Within r2SCAN+rVV10, CsBa2Au2Bi (space group P-3m1) is found to have a bulk modulus of 28 GPa.
Within r2SCAN+U, Li2Ni3O5 (space group C2/m) is found to have a bulk modulus of 153 GPa.
Within r²SCAN, Ca2TiReO6 (space group P2_1/c) is found to have a bulk modulus of 195 GPa.
Within r²SCAN, WFe (space group Cmmm) is found to have a bulk modulus of 237 GPa.
Within r²SCAN, Re4Tc5Ge (space group Amm2) is found to have a bulk modulus of 327 GPa.
Li5Ni6O9 (space group P1) was studied in r2SCAN+U, where its bulk modulus equals 149 GPa.
Pt3CuSnGe3 (space group Pm) was studied in r2SCAN+rVV10, where its bulk modulus equals 137 GPa.
Within r²SCAN, La3FeTl (space group P63/mmc) is found to have a bulk modulus of 39 GPa.
Sc3VFe5 (space group R-3m) was studied in r²SCAN, where its bulk modulus equals 106 GPa.
LaFeSiH (space group P4/nmm) was studied in GGA-PBEsol, where its bulk modulus equals 93 GPa.
CoFe4In3O12 (space group P6_3/mmc) was studied in r2SCAN+U, where its bulk modulus equals 188 GPa.
Within r²SCAN, YFe3Si2 (space group P6/mmm) is found to have a bulk modulus of 139 GPa.
Within r2SCAN+U, Cu3Os4O12 (space group C2/m) is found to have a bulk modulus of 101 GPa.
Within r²SCAN, Ba4TiIr2O12 (space group R-3m) is found to have a bulk modulus of 69 GPa.
Within r²SCAN, ThFe6Ni6 (space group P4/nmm) is found to have a bulk modulus of 151 GPa.
Ta9B19N25 (space group P3) was studied in r²SCAN, where its bulk modulus equals 325 GPa.
Within r²SCAN, Nd2Mn2AlGeSi2 (space group Amm2) is found to have a bulk modulus of 86 GPa.
Within r²SCAN, Sc2TiIr5B2 (space group P4/mbm) is found to have a bulk modulus of 252 GPa.
Ca2Fe3O7 (space group P2_1) was studied in r²SCAN, where its bulk modulus equals 91 GPa.
Within r2SCAN+rVV10, V5Si4O13F2 (space group P1) is found to have a bulk modulus of 57 GPa.
NbV2Pd9 (space group I4/mmm) was studied in r²SCAN, where its bulk modulus equals 192 GPa.
Bi2PoTeS (space group P2_1/m) was studied in r2SCAN+D4, where its bulk modulus equals 29 GPa.
Within r²SCAN, InNb2O6 (space group C2/m) is found to have a bulk modulus of 86 GPa.
Within r2SCAN+U, NiVO(AsO4) (space group Pnma) is found to have a bulk modulus of 152 GPa.
HfMn3Co8Si4 (space group Pm-3m) was studied in r²SCAN, where its bulk modulus equals 225 GPa.
ZrTiVMn3 (space group P6_3mc) was studied in r²SCAN, where its bulk modulus equals 67 GPa.
Within r²SCAN, MnPt4Ag (space group P4/mmm) is found to have a bulk modulus of 199 GPa.
Y2NiIr (space group P21/m) was studied in r²SCAN, where its bulk modulus equals 95 GPa.
Within GGA-PBEsol, Zr2TaFe6 (space group P-3m1) is found to have a bulk modulus of 190 GPa.
Within r2SCAN+rVV10, HfS2 (space group P6_3/mmc) is found to have a bulk modulus of 43 GPa. Experimentally, HfS2 (P-3m1) has a bulk modulus of 31.9 GPa.
Within r²SCAN, NbRe2Rh5 (space group Pmmn) is found to have a bulk modulus of 308 GPa.
Within r²SCAN, B44C3 (space group P1) is found to have a bulk modulus of 223 GPa.